Computed values

Crystal & Symmetry & System & Functional & Remark & Top optical phonon [cm-1] \\
\hline
Sn3Se4Te2 & P-3m1 & - & r2SCAN+D3(BJ) & without LO-TO splitting & 243 \\
cubic Ni$_{6}$BSn$_{2}$ & No. 225 & - & GAM & without LO-TO splitting & 699 \\
orthorhombic In$_{4}$AsSb$_{3}$ & No. 25 & - & r²SCAN & without LO-TO splitting & 203 \\
Ga2AlAsSb2 & P3m1 & +1.5% uniaxial strain along [0001] & HSE & without LO-TO splitting & 330 \\
trigonal Zn$_{3}$CdS$_{3}$Te & No. 156 & uniaxial strain ∥ [1$\bar{1}$00]: +1.5%, transverse dimensions constant & GGA-PBEsol & without LO-TO splitting & 326 \\
trigonal Ga$_{2}$In$_{4}$As$_{3}$Sb$_{3}$ & No. 156 & under uniaxial strain of +0.5% in the [1$\bar{1}$00] direction & PET-OMat-S (machine-learned potential) & without LO-TO splitting & 226 \\
rhombohedral Sc$_{2}$Te$_{2}$S & No. 166 & - & vdW-DF2 & without LO-TO splitting & 250 \\
LiNbOsSn & F-43m & - & N12 & without LO-TO splitting & 437 \\
tetragonal Ti$_{2}$AgAs$_{3}$ & No. 115 & - & GGA-PBEsol & without LO-TO splitting & 270 \\
1T-ZrTe$_{2}$ & - & under uniaxial strain of +2% in the [11$\bar{2}$0] direction & LDA & without LO-TO splitting & 220 \\
hexagonal SnCdS$_{2}$ & No. 186 & - & r2SCAN+rVV10 & without LO-TO splitting & 328 \\
monoclinic W$_{2}$TaS$_{4}$ & No. 12 & constrained to the VW$_{2}$S$_{4}$ lattice & r²SCAN & without LO-TO splitting & 401 \\
CdZnSn2Sb4 & I-4 & - & SevenNet-l3i5 (machine-learned potential) & without LO-TO splitting & 164 \\
cubic RhSbSe & No. 198 & - & PET-MAD-S 1.6 (machine-learned potential) & without LO-TO splitting & 241 \\
tetragonal VGeP & No. 129 & - & r²SCAN & without LO-TO splitting & 409 \\
tetragonal PbBa$_{4}$O$_{5}$ & No. 79 & +3% (001) biaxial strain & GGA-PBEsol & without LO-TO splitting & 362 \\
tetragonal ZnNi$_{2}$Nb & No. 123 & - & GGA-PBEsol & without LO-TO splitting & 258 \\
tetragonal Cs$_{2}$TeO$_{4}$ & No. 121 & - & r2SCAN+D3(BJ)-ATM & without LO-TO splitting & 792 \\
trigonal Au$_{3}$RbS$_{2}$ & No. 164 & - & r²SCAN & without LO-TO splitting & 336 \\
AgNa2YCl6 & R3 & - & GGA-PBEsol & without LO-TO splitting & 271 \\
orthorhombic Al$_{2}$PAs & No. 31 & - & GFN1-xTB (tight binding) & without LO-TO splitting & 406 \\
orthorhombic MnSr$_{2}$O$_{3}$ & No. 71 & under uniaxial strain of +0.5% in the [010] direction & SevenNet-0 (machine-learned potential) & without LO-TO splitting & 425 \\
tetragonal GeSi$_{5}$ & No. 119 & under uniaxial strain of -2% in the [110] direction & r²SCAN & without LO-TO splitting & 510 \\
Sc2Se2Te & R3m & - & r2SCAN+rVV10 & without LO-TO splitting & 283 \\